Computed values

Mn₂CuCl₆ (#12) was studied in r²SCAN+U+rVV10, where its mass density equals 3.44 g cm⁻³, its energy above the lowest-energy combination of other phases equals 56 meV atom⁻¹ and its total DOS at the Fermi energy equals 0.08 per eV per atom.
Within r²SCAN+rVV10, Tc₂GaLiO₆ (#146) is found to have a mass density of 5.98 g cm⁻³, an energy above the lowest-energy combination of other phases of 65 meV atom⁻¹ and an E_coh of 5.37 eV atom⁻¹.
Within r2SCAN meta-GGA, Th₃CaO₆ (#166) is found to have a mass density of 7.98 g cm⁻³ and an E_coh of 7.43 eV atom⁻¹.
AgSiBO₄ (#166) was studied in r²SCAN+rVV10, where its mass density equals 4.40 g cm⁻³, its energy above the lowest-energy combination of other phases equals 67 meV atom⁻¹ and its E_coh equals 5.89 eV atom⁻¹.
Within r²SCAN+U, V₃O₅ (#63) is found to have a mass density of 4.32 g cm⁻³, an energy above the lowest-energy combination of other phases of 12 meV atom⁻¹ and a total DOS at the Fermi energy of 0.27 per eV per atom. In the lab, V3O5 (Magnéli phase, P2/c) shows a density of 4.76 g/cm³.
Within r²SCAN+rVV10, PdK₂C₂ (#164) is found to have a mass density of 2.97 g cm⁻³, an energy above the lowest-energy combination of other phases of -6 meV atom⁻¹ and an E_coh of 4.38 eV atom⁻¹.
α-quartz BeF2 (P3121) was studied in r²SCAN+U, where its mass density equals 2.40 g cm⁻³. Experiment gives BeF2 (amorphous, glass) a density of 1.99 g/cm³.
Within r2SCAN meta-GGA, RuFeF₈ (#12) is found to have a mass density of 3.30 g cm⁻³, an energy above the lowest-energy combination of other phases of 7 meV atom⁻¹ and an E_coh of 4.00 eV atom⁻¹.
CsTeSe₃ (#14) was studied in r²SCAN+rVV10, where its mass density equals 4.92 g cm⁻³, its energy above the lowest-energy combination of other phases equals -19 meV atom⁻¹ and its E_coh equals 2.85 eV atom⁻¹.
Within r²SCAN+rVV10, CsV3Te3 (P-1) is found to have a mass density of 5.49 g cm⁻³ and an E_coh of 4.03 eV atom⁻¹.
LiNdO2 (P-4m2) was studied in r2SCAN meta-GGA, where its mass density equals 5.88 g cm⁻³ and its energy above the lowest-energy combination of other phases equals 90 meV atom⁻¹.
Within vdW-DF3-opt2, Rb2SnBr5Cl (I4mm) is found to have a mass density of 4.15 g cm⁻³ and an energy above the lowest-energy combination of other phases of 3 meV atom⁻¹.